Calculated properties

RuIr (R-3m, rhombohedral)
functional: revPBE
DOS near E_F (about ±0.2 eV): 0.940 states/eV per atom
mean carrier speed at the Fermi energy: 6.854 10⁵ m/s

dibarium nitride(11-20) surface (R-3m, rhombohedral), 5.9 Å film
functional: AM05
DOS near E_F (about ±0.2 eV): 0.535 states/eV per atom

C1b NiMnSb(110) surface, 8.4 Å film
functional: PBE
DOS near E_F (about ±0.2 eV): 0.335 states/eV per atom
spin polarization P close to the Fermi level: 62.71 %
maximum site-projected spin moment: 3.843 μB

CuPt-ordered In2AsSb (R3m)
functional: vdW-DF-C09
remark: doubtful
DOS near E_F (about ±0.2 eV): 0.023 states/eV per atom

CaAl2C2(110) surface (P2/m, monoclinic), 7.5 Å film
functional: PBE
DOS near E_F (about ±0.2 eV): 0.283 states/eV per atom

O3-LiMoO2(11-20) surface, 6.9 Å film
functional: LDA
remark: doubtful
DOS near E_F (about ±0.2 eV): 0.178 states/eV per atom

MoSiC2(11-20) surface (P3m1, trigonal), 6.2 Å film
functional: vdW-DF
DOS near E_F (about ±0.2 eV): 0.364 states/eV per atom

TiRhCoAl(110) surface (P4mm, tetragonal), 6.4 Å film
functional: PBEsol
DOS near E_F (about ±0.2 eV): 0.488 states/eV per atom

1T-tantalum disulfide, freestanding sheet, 1 layer
functional: r²SCAN+rVV10
DOS near E_F (about ±0.2 eV): 0.470 states/eV per atom

TaMn2Al(110) surface (Fm-3m, cubic), 8.4 Å film
functional: LDA
DOS near E_F (about ±0.2 eV): 1.003 states/eV per atom
spin polarization P close to the Fermi level: -41.26 %
maximum site-projected spin moment: 2.206 μB

Ti4Al2CN (P-3m1)
functional: PBEsol
DOS near E_F (about ±0.2 eV): 0.439 states/eV per atom

Ni2CuSn(100) surface (Ama2, orthorhombic), 8.5 Å film
functional: r²SCAN+rVV10
DOS near E_F (about ±0.2 eV): 0.630 states/eV per atom